First-principles data

According to LAK on r2SCAN geometries, InAlP$_2$ (P-4m2) with a substitutional Ge concentration of 6.8×10²⁰/cm³ (6.25% of In lattice sites) (chemically ordered alloy, periodic neutral impurities, r2SCAN lattice of the undoped host, spin-orbit coupling neglected) (remark: not checked against measurements) has a magnetic moment per dopant atom of 1 μB, a Ge magnetic moment of 0.20 μB and a spin moment on the atoms adjacent to Ge of 0.29 μB. According to ωB97X-D3(BJ), the gas-phase protolysis RhCp(CO)2 + CH3C(O)OH → Rh(CH3C(O)O)(CO)2 + CpH has a Δ$_r$S(298 K, 1 bar) of -10.2 J/(mol K) and a ZPE correction to ΔH$_{rxn}$ of -3.2 kJ mol⁻¹. At the transition-state theory on RPBE//r2SCAN+rVV10 level, the etch step (*N)2(*NH)SiH + HCl(g) → (*N)2(*NH)SiCl + H2(g) (HCl replacing H) on β-Si$_3$N$_4$(0001) surface with 6.0 NH$_2$ groups and 6.0 NH groups per nm² (1.50 nm² supercell) (remark: r2SCAN+rVV10 missed its lab check on barriers; a higher saddle may lie on the way) shows a decadic logarithm of the barrier-crossing frequency per vacant site in s⁻¹ from the gas at 1 Torr and 250 °C of -9.9 and a decadic logarithm of the barrier-crossing frequency per vacant site in s⁻¹ from the gas at 1 Torr and 600 °C of -4.6. According to r2SCAN, a Zn atom (bonded to 4 O; 3.33 Å from the defect) at an O vacancy with one H 4.2 Å away (charge -1; as H on metal; the missing O was bonded to 2 In, 1 Ga and 1 Zn; the metals nearest to the vacant site are In at 1.6 Å, In at 2.0 Å, Zn at 2.2 Å, Ga at 3.3 Å and Ga at 3.4 Å) in a-InGaZnO$_4$ (remark: such values missed their lab check; a learned potential made the glass; metals trap two of the electrons, and in HSE06 such forms are almost never as stable as charge +1) has a QCC C_Q for Zn-67 of 18.8 MHz and an EFG asymmetry parameter η of 0.20. According to HSE06-D3(BJ)//r2SCAN+rVV10, the reaction GeCl3* + H* → GeCl2* + HCl(g) (elimination from an adsorbed fragment; the group's Cl leaves with the other site's H) at two bonded surface atoms (Ge-GeCl3 and Ge-H) on H-terminated Ge(110) except at the reaction site (surface cell area 1.36 nm²) (remark: not checked against measurements) has an activation energy of 1.90 eV, a barrier for the back reaction of the adsorbed products of 0.00 eV and an effective energy barrier including the desorption step (largest climb from any state to any later state) of 2.20 eV. At the HSE06 level, polar orthorhombic (Pca21) HfO2 with Y on 3.12% of the cation sites and V on 3.12% of the cation sites (stress-free, one quasi-random Hf30YVO64 cell) (remark: not checked against measurements) shows a mean optical dielectric constant of 4.46. According to r2SCAN on HSE06 geometries, a Cl-for-O substitution paired with an Y-for-Zr substitution (ClO–YZr) in m-ZrO$_2$ (charge +1, spin 1/2, on the O site with 3 Zr at a mean 2.09 Å, about C1 symmetry, nucleus: Y with 6 O at 2.17 to 2.36 Å and 1 Cl at 2.74 Å, part of the defect, 3.76 Å from the atom with the most spin) (remark: this charge is never the stable one; the isotropic part lacks core polarization) has an isotropic hyperfine constant a of yttrium-89 of 0.39 MHz and an axial component b of the ⁸⁹Y hyperfine tensor (where A∥ = a + 2b) of -0.05 MHz. According to HSE06, a Pt-for-Ge substitution (PtGe) in cristobalite-like GeSe$_2$ (space group I$\bar{4}$2d, tetragonal) (using elemental reference phases for the atomic chemical potentials) (remark: a lower state may be missing; a hybrid suits this metal reservoir poorly; not checked against measurements) has a defect formation energy of the +1 charge state for E$_F$ at the valence band edge of 1.65 eV and a defect formation energy of the 0 charge state for E$_F$ at the valence band edge of 1.82 eV. According to PBEsol, cubic rocksalt (B1) AlN with lithium and titanium substituting 2.08% and 4.17% of the cations, respectively (relaxed lattice parameters and positions (zero stress), one Al$_{45}$Ti$_2$LiN$_{48}$ SQS, no configurational averaging) (remark: not checked against measurements) has a lattice constant a of 4.058 Å. According to harmonic transition-state theory on RPBE//rev-vdW-DF2, the dissociation step *Ru(CH$_2$CHCHCH$_2$)(CO)$_3$ → *Ru(CH$_2$CHCHCH$_2$)(CO)$_2$ + *CO on H/Ru(0001) with 10.1 H atoms per nm² already on the surface (1.59 nm² surface supercell) (remark: a ligand is bound by another atom than usual; the search may have missed a lower arrangement of the layer; may be too fast, as any rise to the separated fragments isn't counted) has a lg(k$_{fwd}$/s⁻¹) at 200 °C of 10.1, a lg(k$_{fwd}$/s⁻¹) at 300 °C of 10.6 and a lg(k$_{fwd}$/s⁻¹) at 400 °C of 11.0. At the HSE06 level, an F-decorated As vacancy near the Al$_2$O$_3$ interface on the Ga-terminated GaAs(001) surface (depth 1.7 Å in GaAs from interface 1, upper cation-terminated GaAs(001)/Al$_2$O$_3$ interface) (remark: one site in one model; its depth differs with its charge; this method missed its lab check) shows a Fermi-contact term A$_{iso}$ for Ga-69, atom of highest spin density, q = -1 of 2416.0 MHz. At the optB88-vdW//rev-vdW-DF2 level, the reaction Zr(C2H5)Cp2Cl* + H* → ZrCp2Cl* + C2H6* on Al-terminated D023-ZrAl3(110) (remark: this method puts whole depositions too far uphill) shows a Δ$_r$E for separately adsorbed species of -0.84 eV. At the HSE06 on r2SCAN geometries level, an In atom (neighbours O at 2.09, 2.10, 2.15, 2.16, 2.26 and 2.39 Å; nearest metal In at 3.06 Å; 4.87 Å from the defect) at an O vacancy with one H 2.4 Å away (charge 0; as H on metal; the missing O was bonded to 2 In and 1 Ga; the metals nearest to the vacant site are Ga at 1.7 Å, In at 2.0 Å, In at 2.6 Å, In at 3.1 Å and Ga at 3.5 Å) in amorphous In-Ga oxide (In:Ga = 1:2) (remark: not checked against measurements; a learned potential made the glass; this method's Ga and In couplings were 30 to 70% too small in two measured radicals; the isotropic part lacks core polarization; this form is never the stable one in HSE06) shows a ¹¹⁵In hyperfine tensor average (A$_{xx}$ + A$_{yy}$ + A$_{zz}$)/3 of 123 MHz, a principal ¹¹⁵In hyperfine coupling constant of least magnitude of 121 MHz, a second-strongest principal hyperfine coupling to the indium-115 nucleus of 121 MHz and a largest-magnitude eigenvalue of the In-115 hyperfine matrix of 129 MHz. According to RPBE on rescaled r2SCAN geometries, decohesion between adjacent (10$\bar{1}$1) planes in Bi (space group R$\bar{3}$m, rhombohedral) (A7 structure, cut along a stepped path in a 9.06 Å by 9.80 Å in-plane supercell, 62° between the cell vectors) (remark: not checked against measurements; may depend on the slab's thickness) has a relaxed work of separation W$_{sep}$ for the lowest-energy structure found with r2SCAN (both surfaces combined) of 0.542 J m⁻². According to HSE06 on r2SCAN geometries, a Ga atom (bonded to 3 O and 1 H; to 4 O without the defect; 1.63 Å from the defect) at an O vacancy holding one H (charge +1; as H on metal; the missing O was bonded to 1 In and 2 Ga; nearest metals Ga at 1.6 Å, Ga at 2.0 Å, In at 2.5 Å, Ga at 3.3 Å and Ga at 3.6 Å) in amorphous In-Ga oxide (In:Ga = 1:5) (remark: such values missed their lab check; a learned potential made the glass) has a quadrupole interaction constant C_Q of the ⁷¹Ga nucleus of 33.5 MHz. According to r2SCAN on HSE06 geometries, a La-for-Hf substitution paired with a Si-for-Hf substitution (LaHf–SiHf) in o-HfO$_2$ (space group Pca2$_1$, orthorhombic) (charge 0, spin 1/2, about C1 symmetry, nucleus: Hf with 7 O at 2.05 to 2.23 Å, 2.23 Å from the atom with the most spin) (remark: a lower, rearranged state exists; the electron may be partly the host's own; the isotropic part lacks core polarization) has an isotropic component of the ¹⁷⁷Hf hyperfine tensor of -16.1 MHz and a ¹⁷⁷Hf anisotropic hyperfine parameter b (A∥ = a + 2b) of -0.59 MHz. At the ωB97M-V/C-PCM//B3LYP-D4 level, OH⁻-mediated Hf–O bond scission in the HfO$_2$ model cluster Hf(OH)$_3$-OHf(OH)$_3$ in water (hydrolysis reaction, 6 additional explicit waters, etchant concentration 1 mol/L) (remark: this method missed its lab check; the change with temperature is unreliable; the metal has fewer neighbors than in many solids, so may react far more easily than its film; the metal may hold too few waters; ωB97M-V's barriers on metals are below measured ones; forms with a further bridge, which can be much lower, were left out) shows a base-10 logarithm of the per-bond Eyring rate in s⁻¹ at 80 °C and an etchant concentration of 1 mol L⁻¹ of 6.6. At the r2SCAN+rVV10 on rescaled r2SCAN geometries level, one O atom captured by the Zr monovacancy in ZrN (space group Fm$\bar{3}$m, cubic) (O coordinated by 3 Zr and 4 N) (remark: not checked against measurements; a site further from the vacancy may bind it more) shows a binding energy of interstitial oxygen to the vacancy excluding ZPE (positive for attraction) of 0.08 eV and an O–vacancy binding energy (relative to interstitial O, positive for attraction, with r2SCAN ZPE correction) of 0.10 eV. At the r2SCAN+rVV10 level, O-precovered W(110) (θ_O = 0.5 ML, 2×1, threefold hollows) after F adsorption to a coverage of 21.2 nm⁻² (surface unit cell of 1.13 nm²) (remark: a rebuilt layer, which a real surface needn't reach; from a provisional projection) shows an ICOHP(F-W), mean for added F bonded to 1 W of -6.82 eV and a mean BO(F–W) by ICOBI, added F bonded to 1 W of 0.82. According to r2SCAN, an O vacancy near the interface of HfO2/SiO2 on Si(001) (model 2) (3.1 Å inside the amorphous HfO$_2$ layer from interface 3 (second SiO$_2$/HfO$_2$ boundary), 3 Hf neighbours bonded) (remark: one site in one model; one charge is only metastable; not converged with the cell's size; the same calculation in HSE06 missed its lab check) has a +1/0 trap level above the silicon valence band edge of 0.88 eV. At the r2SCAN level, an O atom (bonded to 2 In and 2 Ga; 2.91 Å from the defect) at interstitial H (charge +1; as a hydroxyl; nearest metals Ga at 2.5 Å, In at 2.6 Å, In at 2.9 Å, Ga at 3.1 Å and Ga at 3.2 Å) in amorphous In-Ga oxide (In:Ga = 1:1) (remark: such values missed their lab check; a learned potential made the glass; the sign means little, as η is near 1) shows a ¹⁷O NMR quadrupolar coupling parameter C_Q of -2.36 MHz and an EFG asymmetry parameter η of 0.96. At the r2SCAN ΔSCF on r2SCAN+rVV10 geometries level, a surface Al atom (bonded to F and 3 N; 1.7 Å below the adsorbate-free surface's top heavy atom; one of 2 alike) beside intact adsorbed SiCl4 on AlN(0001) with a 3:4 ratio of adsorbed F to top-layer Al (areal coverage of 1.00 per square nanometer) (remark: its lab check passed, but had no case like this; the slab has an unscreened polarization field; the slab's own field lowers the top's lines by roughly 0.55 eV against the substrate's; at best metastable, as a reacted form is lower; a bond of the surface opens) shows a XPS chemical shift of Al 2p3/2 from the substrate component of -0.48 eV and an initial-state contribution to the substrate-referenced aluminum 2p3/2 binding-energy shift of -0.89 eV. According to r2SCAN ΔSCF on r2SCAN+rVV10 geometries, a C atom (in C6H8N, which has no bond to the surface; bonded to H and 2 C; one of 5 alike) of reacted aniline (turned into C6H8N (with H from the slab, with no bond to the surface)) on GaN(0001) with 75% OH and 25% H$_2$O on the top-layer Ga sites (areal coverage of 0.95 per square nanometer) (remark: not checked against measurements; the slab has an unscreened polarization field; the surface is metastable, as it has a lower form; other products may be lower) has a C 1s binding energy shift referenced to the C bonded to H and 2 C in gas-phase C6H5NH2, average of 5 such atoms of 0.33 eV, an initial-state part of the C 1s shift (relative to C bonded to H and 2 C in gaseous aniline, a mean over 5 such atoms) of 1.10 eV and a final-state (screening) part of the C 1s shift (relative to C bonded to H and 2 C in gaseous aniline, a mean over 5 such atoms) of -0.77 eV. According to r2SCAN, an O atom (bonded to 1 Ga and 2 Zn; 2.77 Å from the defect) at an O vacancy with one H 4.0 Å away (charge -1; as H on metal; the missing O was bonded to 1 Ga and 2 Zn; the metals nearest to the vacant site are Zn at 1.4 Å, Zn at 1.7 Å, Ga at 2.1 Å, Ga at 3.1 Å and Zn at 3.2 Å) in amorphous GaZnO_x (Ga/Zn = 1/2) (remark: such values missed their lab check; a learned potential made the glass; metals trap two of the electrons, and in HSE06 such forms are almost never as stable as charge +1) has a ¹⁷O NMR quadrupolar coupling parameter C_Q of -2.91 MHz and an EFG asymmetry parameter η of 0.77.